RbKCl2F2 (Cmcm) by r2SCAN meta-GGA -> CBM effective mass 1.72 m_e
MgZnGe2As4 (Pc, #7) by optB88-vdW -> CBM effective mass 0.04 m_e
Au2Ga2Se3S (Pm, #6) by DFT-LDA -> CBM effective mass 1.23 m_e
barium aluminum tin hydride BaAlSnH (P3m1, #156) by r2SCAN meta-GGA -> CBM effective mass 0.35 m_e
CsMg4PAs2 (P4/mmm, #123) by DFT (PBEsol) -> CBM effective mass 0.33 m_e
Bi4S3SeTe2 (R3m, #160) by DFT-LDA -> CBM effective mass 0.29 m_e
rubidium yttrium telluride RbYTe2 (R3m, #160) by TASK -> CBM effective mass 0.63 m_e
CaTlSbI4Br2 (C2, #5) by r2SCAN meta-GGA (remark: doubtful) -> CBM effective mass 1.30 m_e
lead mercury zinc sulfide PbHg3ZnS5 (R3m, #160) by r²SCAN+rVV10 -> CBM effective mass 0.09 m_e
indium zirconium fluoride In2ZrF6 (P-3m1, #164) by rVV10 -> CBM effective mass 0.59 m_e
mercury rhodium oxide HgRh2O4 (Fd-3m, #227) by r2SCAN meta-GGA (remark: doubtful) -> CBM effective mass 0.55 m_e
thallium indium iodide Tl3In2I5 (C2/m, #12) by r2SCAN meta-GGA (remark: doubtful) -> CBM effective mass 0.30 m_e
barium aluminum tantalum oxide Ba2AlTaO6 (Fm-3m, #225) by r²SCAN+D3(BJ)-ATM -> CBM effective mass 0.92 m_e
Ag4OSe (P4mm, #99) by r2SCAN meta-GGA -> CBM effective mass 0.20 m_e
MgIn2GeN4 (Pm, #6) by DFT-LDA -> CBM effective mass 0.09 m_e
BeZnSi2Sb4 (I-4) by WC -> CBM effective mass 0.37 m_e
CaFe2I6 (C2/m) by HSE06 hybrid DFT -> CBM effective mass 1.25 m_e
ZnGa2SSe3 (P1, #1) by r2SCAN meta-GGA -> CBM effective mass 0.18 m_e
Pb2CoZnO2Se2 (P3m1, #156) by r2SCAN meta-GGA (remark: not the ground state) -> CBM effective mass 2.80 m_e
B2NP (Pmn21) by r2SCAN meta-GGA -> CBM effective mass 0.61 m_e
indium aluminum sulfide In3AlS6 (R3, #146) by HSE12s+SOC -> CBM effective mass 0.14 m_e
molybdenum tungsten oxide MoWO6 (P4/n, #85) by AM05 -> CBM effective mass 0.23 m_e
Ag2ZnSiS4 (Pmn2_1, #31) by DFT-LDA -> CBM effective mass 0.19 m_e
YInSiGeO7 (P1, #1) by TASK -> CBM effective mass 0.48 m_e
HgGeF6 (R-3, #148) by r²SCAN+rVV10 -> CBM effective mass 0.54 m_e
Mg3Zn3S2Se2Te2 (C2, #5) by DFT (PBEsol) -> CBM effective mass 0.15 m_e
ZrPt2S5Se (P3m1, #156) by HSE06+D3(BJ) -> CBM effective mass 0.46 m_e
Ge2SnS2Te (P3m1, #156) by r²SCAN+SOC (remark: doubtful: the gap is so narrow that the bands may be inverted) -> CBM effective mass 0.24 m_e
silver titanium chloride Ag2TiCl6 (R-3, #148) by DFT (PBEsol) (remark: doubtful) -> CBM effective mass 1.67 m_e
Mg5ZnTe2SSe3 (P1, #1) by r2SCAN meta-GGA -> CBM effective mass 0.21 m_e
magnesium lead tin telluride MgPb3SnTe5 (R3m, #160) by mBEEF -> CBM effective mass 0.15 m_e
Cs3H2F (Immm, #71) by r²SCAN+D3(BJ) (remark: doubtful) -> CBM effective mass 0.76 m_e